We ran r2SCAN meta-GGA on ZnPtMg6 (space group I4/mmm, no. 139) and found that its width of hyperbolic range is 0.00 eV and its mean interband ε2 from 800 to 2500 nm is 49.
When AcRhB2O6 (space group R-3, no. 148) is calculated with r2SCAN meta-GGA, the energy above hull is 50 meV/atom, the cohesive energy is 6.35 eV/atom, the density is 6.29 g/cm³ and the formation energy with spin-orbit coupling is -2.515 eV/atom.
We ran r²SCAN+rVV10 on In2Zn3F8 (space group C2/m, no. 12) and found that its electrons per atom (filled shells, Zn 3d) is 10, its band centre from the valence band top (filled shells, Zn 3d) is -5.19 eV, its electrons per atom (filled shells, In 5s) is 1.8, its band centre from the valence band top (filled shells, In 5s) is -1.48 eV, its electrons per atom (filled shells, In 5p) is 0.5 and its band centre from the valence band top (filled shells, In 5p) is -3.22 eV.
We ran r2SCAN meta-GGA on Ga2Ni5Ca (space group Immm, no. 71) and found that its formation energy is -0.23 eV per atom.
When ZrMnFe (space group Pm) is calculated with r2SCAN meta-GGA, the formation energy is -0.13 eV per atom.
When Hf3Ni2Si4 (space group C2/m) is calculated with r2SCAN meta-GGA, the unscreened plasma energy of free electrons is 2.87 eV, the least unscreened plasma energy over polarisations is 2.59 eV, the lowest plasmon is 19.26 eV, the sunlight absorbed by an opaque piece is 46 %, the daylight through a 10 nm film is 23 % and the width of hyperbolic range is 0.00 eV.
When Ra2CuO6H6 (space group P2_1/c, no. 14) is calculated with r2SCAN meta-GGA, the electron density of states mass is 9.6 m_e, the effective density of conduction states at 300 K is 7.5e+20 per cm³, the distance to the next conduction band of its spin is 0.00 eV, the distance to the conduction bottom of the other spin is 1.53 eV, the hole mass is 9.0 m_e and the hole density of states mass is 4.5 m_e.
When Ag2Mg7 (space group P-3m1, no. 164) is calculated with r2SCAN meta-GGA, the absorption of a small sphere in water (400 to 700 nm) is 6.8 μm²/μm³ and the absorption of a small sphere in water (700 to 1350 nm) is 1.9 μm²/μm³.
We ran r²SCAN+rVV10 on Th2OsI2 (space group R-3m) and found that its plasma frequency is 1.77 eV, its rms Fermi velocity is 4.22 ×10⁵ m/s, its resistivity times mean free path is 68.5 ×10⁻¹⁶ Ω m², its lowest plasma frequency is 0.21 eV, its highest plasma frequency is 2.17 eV and its resistivity times mean free path along best axis is 45.9 ×10⁻¹⁶ Ω m².
We ran r2SCAN meta-GGA on LaSrC4 (space group C2/m, no. 12) and found that its wavelength (dip in reflectance) is 530 nm and its reflectance (dip in reflectance) is 2 %.
We ran r²SCAN+rVV10 on La4P2TeS (space group P2/m) and found that its nearest neighbours (La–P) is 2.93 Å, its nearest neighbours (La–S) is 3.09 Å and its nearest neighbours (La–Te) is 3.18 Å.
When AgKRb2F5 (space group C2/m, no. 12) is calculated with r2SCAN meta-GGA, the energy above hull is 67 meV/atom, the cohesive energy is 3.44 eV/atom and the density is 3.94 g/cm³.
When Ni2SnGe (space group P-6m2) is calculated with HSE06 hybrid DFT, the calculated band gap is 0.00 eV.
We ran r2SCAN meta-GGA on HoTbCF2 (space group P3m1, no. 156) and found that its formation energy is -2.73 eV per atom.
When Au2CsAsS4 (space group I222, no. 23) is calculated with r²SCAN+rVV10, the field gradient Vzz (Cs) is 4.87 ×10²¹ V/m², the field gradient's asymmetry (Cs) is 0.45, the quadrupole coupling size (Cs) is 0.404 MHz, the highest NQR line (Cs) is 0.085 MHz, the field gradient Vzz (As) is -0.53 ×10²¹ V/m² and the field gradient's asymmetry (As) is 0.65.
When Al4Ga3Mo2 (space group C2/m, no. 12) is calculated with r2SCAN meta-GGA, the mean interband ε2 from 800 to 2500 nm is 18.
When TaCoRh2 (space group P4/mmm) is calculated with r2SCAN meta-GGA, the resistivity times mean free path along worst axis is 13.5 ×10⁻¹⁶ Ω m² and the spin polarisation of current is -26 %.
When SnCa2S3 (space group Immm, no. 71) is calculated with r2SCAN meta-GGA, the bulk over shear modulus is 1.67, the longitudinal sound speed is 5.61 km/s, the transverse sound speed is 3.24 km/s, the mean sound speed is 3.59 km/s, the Debye temperature is 372 K and the minimum lattice thermal conductivity is 0.81 W/(m K).
When PtRhTa6 (space group Pm-3, no. 200) is calculated with r2SCAN meta-GGA, the states at the Fermi level per eV per atom of its element (Ta 5d) is 0.72, the states at the Fermi level per eV per atom of its element (Rh 4d) is 0.51 and the states at the Fermi level per eV per atom of its element (Pt 5d) is 0.46.
When Cu4Au3Ga2 (space group C2/m) is calculated with r2SCAN meta-GGA, the electrons per atom (filled shells, Cu 3d) is 9.8, the band centre from the Fermi level (filled shells, Cu 3d) is -3.07 eV, the electrons per atom (filled shells, Au 5d) is 9.7, the band centre from the Fermi level (filled shells, Au 5d) is -5.14 eV, the electrons per atom (filled shells, Ga 4s) is 1.4 and the band centre from the Fermi level (filled shells, Ga 4s) is -7.01 eV.
When Ba2Cu2F7 (space group P-1) is calculated with r²SCAN shifted to the HSE06 gap, the refractive index at long wavelengths is 2.14, the electronic permittivity is 4.58, the refractive index at 589 nm is 1.47, the birefringence at long wavelengths is 1.301, the birefringence at 589 nm is 0.403 and the onset of direct absorption at 1 per μm is 0.72 eV.
When CoYLa3 (space group C2/m, no. 12) is calculated with r2SCAN meta-GGA, the states at the Fermi level per eV per atom of its element (La 5d) is 0.96, the states at the Fermi level per eV per atom of its element (La 4f) is 0.11, the states at the Fermi level per eV per atom of its element (Y 4d) is 0.81 and the states at the Fermi level per eV per atom of its element (Co 3d) is 0.40.
We ran r2SCAN meta-GGA on RhCrAlO6 (space group P4_2nm, no. 102) and found that its log moment slope with log volume is 1.36 and its hydrostatic bulk modulus is 238 GPa.
When Zn2Rh4NiGe (space group P4/mmm, no. 123) is calculated with r2SCAN meta-GGA, the resistivity times mean free path along worst axis is 24.0 ×10⁻¹⁶ Ω m² and the spin polarisation of current is 43 %.